{"compound": "CaCu2In (001)", "space_group": "Pmma, orthorhombic", "system": "film thickness 21.5 Å", "method": "DFT-r2SCAN", "average DOS within approximately ±0.2 eV of the Fermi level [states/eV per atom]": 0.481}
{"compound": "YPt3As", "space_group": "I4mm", "system": "(100) surface, 8.0 Å film", "method": "DFT-HSE06", "theoretical bandgap energy [eV]": 0.0}
{"compound": "Ca2LaFeO6", "space_group": "R-3, rhombohedral", "system": "Mn_Fe, 1 out of 4", "method": "B3LYP", "remark": "not the ground state", "theoretical max. energy gap near EF [eV]": 1.591, "theoretical energy gap between occupied and unoccupied states [eV]": 0.709, "M_tot per cell [Bohr magnetons]": 13, "largest local magnetic moment (spin contribution) [Bohr magnetons]": 2.709}
{"compound": "AuAsTe", "space_group": "P-1, triclinic", "method": "DFT-HSE06", "remark": "doubtful: it includes the strain energy of another functional's geometry", "ΔEf [eV per atom]": 0.0}
{"compound": "W2GeSi3", "space_group": "P21/m", "system": "neutral Si vacancy (site 1 of 3), 24-atom cell, from the pure elements", "method": "DFT-r2SCAN", "formation enthalpy [eV]": 2.4}
{"compound": "Ti4GeC2P", "space_group": "P-6m2, hexagonal", "system": "neutral V_Ti (site 2 of 2), 32-atom supercell, referenced to the pure elements", "method": "BEEF-vdW", "remark": "doubtful: it includes the strain energy of another functional's geometry", "formation enthalpy [eV]": 4.8}
{"compound": "CdZn2STe2", "space_group": "P3m1", "system": "(11-20) surface, 8.5 Å film", "method": "HSE12", "VBM depth below vacuum [eV]": 6.2}
{"compound": "LaYTe2O2", "space_group": "Aea2", "method": "DFT-PBEsol", "volume per atom [Å3/atom]": 22}
{"compound": "YScZn6", "space_group": "P4/mmm, tetragonal", "system": "Li_Zn (next to 2 Sc, 2 Y and 10 Zn), 1 out of 24", "method": "DFT-r2SCAN", "unit cell dimension a [Å]": 4.545, "c-axis lattice parameter [Å]": 6.454, "average nearest-neighbor distance at the 14-coordinate dopant site [Å]": 2.956, "volume change per atom [%]": -0.020}
{"compound": "InSb2O4Br", "space_group": "P4/mmm, tetragonal", "method": "DFT-r2SCAN", "theoretical max. energy gap near EF [eV]": 1.377, "theoretical energy gap between occupied and unoccupied states [eV]": 1.377}
{"compound": "Cd3Zn3S4Se2", "space_group": "C2, monoclinic", "method": "r²SCAN+SOC", "remark": "doubtful: it includes the strain energy of another functional's geometry", "ΔEf [eV per atom]": -0.9}
{"compound": "PbCd3Se2Te2", "space_group": "Amm2", "system": "(010) surface, 5.0 Å film", "method": "DFT-r2SCAN", "surface energy σ [J m⁻²]": 0.3}